Calculated properties

Calculations on InBAs2 (space group #122) with HSE06 hybrid DFT yield a calculated band-gap energy of 1.32 eV. With r2SCAN+rVV10, we obtain for half-Heusler MgPtSb a crystal density of 9.19 g/cm^3, an energy relative to competing phases of -92 meV/atom, an E_coh per atom of 4.34 eV per atom and a DOS at E_F of 0.40 per eV per atom. Calculations on Fe4ZnB4 (space group #115) with r2SCAN meta-GGA yield a formation energy per atom of -0.21 eV per atom. With the Bethe-Salpeter equation (on r2SCAN's bands), we obtain for RbNa3HF3 (space group #221) a BSE-calculated electron–hole binding energy of the lowest-lying spin-singlet exciton of 1.748 eV, a splitting between the lowest singlet and the lowest bright exciton of 0.000 meV, a total oscillator strength f_tot of the first bright exciton of 11.82 per nm³, an oscillator strength of the first bright exciton along its strongest polarization direction of 11.8 per nm³ and an exciton singlet–triplet splitting of 1023.7 meV. With r2SCAN meta-GGA, we obtain for Sb4O5 (space group I-4m2) a crystal density of 4.94 g/cm^3, an energy relative to competing phases of 35 meV/atom and an E_coh per atom of 3.98 eV per atom. Calculations on HfAs2Se2 (space group R-3m) with r2SCAN+D4 yield a total magnetic moment per atom of 0.00 Bohr magnetons per atom. With r2SCAN meta-GGA, we obtain for Mg3ZnO4 (space group #31) a CBM effective mass of 0.35 m₀. With r2SCAN meta-GGA, we obtain for LiSbS2 (space group #9) a hole effective mass in the heaviest direction of 0.47 m₀, a hole DOS mass of 0.52 m₀, an energy separation to the next band at the valence band maximum of 0.75 eV, a closest approach in energy of the top valence band to the next lower band around the VBM of 0.62 eV and a maximum electron or hole effective mass over all directions of 2.18 m₀. Calculations on Li2Ge2S5 (space group #36) with r2SCAN meta-GGA yield a formation energy per atom of -0.81 eV per atom. With a calculation of effective masses (r2SCAN on HSE06's structure, without spin-orbit coupling), we obtain for Pb2InTaO6 (lead indium tantalate) (space group #146) a ⟨m_h*⟩ (r²SCAN) of 1.76 m₀, an electron density-of-states effective mass of 0.84 m₀, a lightest principal electron mass of 0.38 m₀, an electron effective mass in the heaviest direction of 0.41 m₀, a splitting between the lowest and next conduction bands at the conduction band minimum of 1.19 eV and a hole DOS mass of 4.88 m₀. Calculations on LaYS (space group P4/nmm) with r2SCAN meta-GGA yield a crystal density of 5.12 g/cm^3, an energy relative to competing phases of 141 meV/atom, an E_coh per atom of 5.15 eV per atom and a DOS at E_F of 0.77 per eV per atom. Calculations on Ba2HgO3 (space group R-3m) with r2SCAN+rVV10 yield a total magnetic moment per atom of 0.00 Bohr magnetons per atom. With r2SCAN meta-GGA, we obtain for vacancy-ordered double perovskite rubidium hexabromoplatinate(IV) a mean atomic volume of 32.4 Å³/atom. Calculations on LiReN2 (space group #194) (temperature: 300) with Boltzmann equation in r2SCAN yield a Tr(κ_L)/3 at 300 K from DFT (r2SCAN) and the Boltzmann transport equation of 54.96 W/m·K and an off-diagonal fraction κ_OD/κ_L at 300 K (BTE, r2SCAN) of 0.0 %. With r2SCAN, for the best-conducting or the mean polarisation, we obtain for Na2CaPt (space group #63) an energy of the first plasmon for the polarisation of highest conductivity or averaged over polarisations of 7.22 eV. With r2SCAN+rVV10, from the Fermi surface, we obtain for Tl2ZnAlTe5 (space group #44) an average unscreened plasma frequency of 4.26 eV. With r2SCAN+rVV10, we obtain for CrPSe3 (space group #12) a mean atomic volume of 22.2 Å³/atom. With r2SCAN meta-GGA, we obtain for NaHSe (sodium hydroselenide) (space group #31) a crystal density of 2.93 g/cm^3, an energy relative to competing phases of 10 meV/atom and an E_coh per atom of 2.68 eV per atom. With r2SCAN+rVV10, we obtain for CsCuHfSe3 (space group Cmcm) a calculated Kane parameter E_p for the transition across the lowest direct bandgap of 0.19 eV. With GGA-PBEsol, we obtain for BiPaO4 (space group #141) a calculated band-gap energy of 2.24 eV. With r2SCAN+rVV10, we obtain for LaTiTaO6 (space group #8) a frequency of the lowest-lying optical mode of 96 cm^-1, a max. Gamma-point phonon frequency (incl. LO/TO splitting) of 832 cm^-1, a total width of the hyperbolic bands of 577 cm^-1 and an ω_min of the polar optical modes of 104 cm^-1. With r2SCAN+rVV10, we obtain for Na2Sn2I3Br3 (space group #146) a formation energy per atom of -1.02 eV per atom. Calculations on Lu2CBr2 (space group #166) with r2SCAN+D4, averaged at 300 K yield an average effective mass of holes of 1.64 m₀. With BEEF-vdW, we obtain for YbCd2Sn (space group #123) a formation energy per atom of -0.32 eV per atom.